Computed values

Task: estimate the mBEEF result for monoclinic Sc8Cd3Ag [C2/m] (+1.12% shear strain between [010] and [100]).
Answer: D(E) averaged from about 0.4 eV below to about 0.4 eV above EF 1.299 states/eV per atom

Q: What does DFT (PBEsol) give for HfPdAgAl [F-43m]?
A: The D(E) averaged from about 0.4 eV below to about 0.4 eV above EF is 0.416 states/eV per atom.

Task: estimate the WC result for orthorhombic RuPtNi4Si6 [Pmm2].
Answer: D(E) averaged from about 0.4 eV below to about 0.4 eV above EF 0.254 states/eV per atom

Task: estimate the r2SCAN+SOC result for NiPtAg4Cu10 [Pm] (+3% uniaxial strain along [001], other dimensions held).
Answer: D(E) averaged from about 0.4 eV below to about 0.4 eV above EF 0.385 states/eV per atom

Q: What does DFT (PBEsol) give for monoclinic HfZr5C6 [C2/m]?
A: The D(E) averaged from about 0.4 eV below to about 0.4 eV above EF is 0.158 states/eV per atom.

Q: What does HSE06 hybrid DFT give for rhombohedral La3CdO4 [R-3m] (on the lattice of Cm3CdO4)?
A: The D(E) averaged from about 0.4 eV below to about 0.4 eV above EF is 0.258 states/eV per atom.

Task: estimate the r2SCAN+SOC result for AgAuIn4 [P-6m2] (remark: doubtful).
Answer: D(E) averaged from about 0.4 eV below to about 0.4 eV above EF 0.306 states/eV per atom

Q: What does DFT (PBEsol) give for tetragonal FeZn2 [I4/mmm] (spins parallel)?
A: The D(E) averaged from about 0.4 eV below to about 0.4 eV above EF is 0.488 states/eV per atom, the spin polarisation of the electronic states near the Fermi level is -26.89 % and the largest atomic spin magnetic moment is 2.327 μ_B.